Calculated properties

Zr4V3CrGe4 in C2/m, at 15 GPa; DFT-r2SCAN; lowest zone-centre optic mode frequency (negative when imaginary): 48.82 cm^-1
TiAl3-type Pt$_{3}$V, +3% biaxial strain in the (100) plane; DFT-PBEsol; mean density of states in a window of roughly ±0.2 eV centred on E$_{F}$: 0.911 states/eV per atom; mean Fermi velocity ⟨v$_{F}$⟩: 3.213 10⁵ m/s; electron spin polarization in an energy window around E$_{F}$: 26.48 %; maximum atom-resolved spin moment: 0.584 Bohr magnetons; elastic strain energy: 24.43 meV/atom; average of the two in-plane principal stresses (tension taken as positive): 8.672 GPa; vs experiment: unstrained Pt3V (phase not stated): ordered moment 1 μB (for V, 1.7 K, atomically ordered)
BiSbIn2O6 in Pmn21; MS2; theoretical band gap E$_{g}$: 2.16 eV
KZnAuSe2 in Cmme; MS1; hole eff. mass (directional harmonic avg.): 0.325 m_e
Ge$_{2}$InO$_{7}$Y in C2, no. 5, +2% biaxial strain in the (001) plane, other dimensions held; DFT-r2SCAN; low-frequency dielectric constant: 10.4
Mo$_{2}$C (molybdenum hemicarbide) in R$\bar{3}$m, no. 166; DFT-r2SCAN; bulk resistivity × MFP, basal plane: 7.238 10⁻¹⁶ Ω m²; (ρλ)_c: 11.22 10⁻¹⁶ Ω m²
As$_{2}$BeCs$_{4}$ in R$\bar{3}$m, no. 166; DFT-HSE06; theoretical E$_{g}$^dir: 1.783 eV
IrNiSn$_{4}$ in P4/mmm, no. 123; r2SCAN+rVV10; ΔE$_{f}$: -0.24 eV/atom